{"formula": "2H-BaCoO3", "sg": "P63/mmc", "case": "neutral Co vacancy, 30-atom cell, from the pure elements", "xc": "PBEsol", "E_f [eV]": 5.13}
{"formula": "NbW3S7Se", "sg": "P3m1, no. 156", "case": "neutral S on the W site (S_{W}) (site 3 of 3), relative to the pure elements, supercell of 36 atoms", "xc": "rev-vdW-DF2", "E_f [eV]": 5.27}
{"formula": "Li2CdPd", "sg": "Fm-3m, no. 225", "case": "neutral vacant Pd site (Va_{Pd}), relative to the pure elements, supercell of 32 atoms", "xc": "PW91", "remark": "doubtful: it includes the strain energy of another functional's geometry", "E_f [eV]": 1.25}
{"formula": "ordered AlAs0.5P0.5", "sg": "P3m1, no. 156", "case": "neutral native Al interstitial (Al_{i}), relative to the pure elements, supercell of 48 atoms", "xc": "MACE-MPA-0 (machine-learned potential)", "E_f [eV]": 2.33}
{"formula": "HfZrSe4", "case": "neutral Hf vacancy in a sheet, 24-atom cell, from the pure elements", "xc": "PET-OMat-S (machine-learned potential)", "E_f [eV]": 6.43}
{"formula": "TaNbO3", "sg": "Cm", "case": "neutral O vacancy (next to 1 Nb and 2 Ta), 30-atom cell, from the pure elements", "xc": "SevenNet-0 (machine-learned potential)", "E_f [eV]": 5.84}
{"formula": "Ga2NbSbO8", "sg": "Cm, no. 8", "case": "neutral vacant O site (Va_{O}) (site 8 of 8), relative to the pure elements, supercell of 36 atoms", "xc": "r²SCAN", "remark": "doubtful: it includes the strain energy of another functional's geometry", "E_f [eV]": 5.62}
{"formula": "tungsten(IV) sulfide", "case": "neutral vacant S site (Va_{S}) in a sheet, 36-atom cell, W-rich growth conditions", "xc": "PBEsol", "remark": "doubtful: it includes the strain energy of another functional's geometry", "E_f [eV]": 1.96}
{"formula": "CaAuAs", "sg": "P63/mmc, no. 194", "case": "neutral vacant As site (Va_{As}), relative to the pure elements, supercell of 24 atoms", "xc": "PBE", "remark": "doubtful: it includes the strain energy of another functional's geometry", "E_f [eV]": 2.02}
{"formula": "cadmium metaarsenate", "sg": "P-31m, no. 162", "case": "neutral vacant As site (Va_{As}), relative to the pure elements, supercell of 27 atoms", "xc": "r2SCAN+rVV10", "remark": "doubtful: it includes the strain energy of another functional's geometry", "E_f [eV]": 12.08}
{"formula": "La2CrAlO6", "sg": "R-3", "case": "neutral Cr vacancy, 40-atom cell, from the pure elements", "xc": "PBE", "E_f [eV]": 4.98}
{"formula": "gallium monosulfide", "sg": "R-3m, no. 166", "case": "neutral vacant Ga site (Va_{Ga}), (0001) biaxial strain ε = +2.4%, 52-atom cell, S-rich limit", "xc": "PBE+D3(BJ)", "E_f [eV]": 1.11}
{"formula": "NbMoSe4", "sg": "P-6m2, no. 187", "case": "neutral Mo on the Nb site (Mo_{Nb}), relative to the pure elements, supercell of 24 atoms", "xc": "LDA", "remark": "doubtful: it includes the strain energy of another functional's geometry", "E_f [eV]": 0.64}
{"formula": "ordered Ge0.5Si2.5N4", "sg": "I-4, no. 82", "case": "neutral H interstitial (H_{i}), relative to the pure elements, supercell of 28 atoms", "xc": "r²SCAN", "remark": "doubtful: it includes the strain energy of another functional's geometry", "E_f [eV]": 3.04}
{"formula": "Ti2GaAs3", "sg": "P-6m2", "case": "neutral Ti-on-Ga antisite, 24-atom cell, from the pure elements", "xc": "PET-OMat-S (machine-learned potential)", "E_f [eV]": -1.27}
{"formula": "Ti3Ag", "sg": "P63/mmc, no. 194", "case": "neutral native Ti interstitial (Ti_{i}), 24-atom cell, Ag-rich growth conditions", "xc": "LDA", "remark": "doubtful: it includes the strain energy of another functional's geometry", "E_f [eV]": 0.02}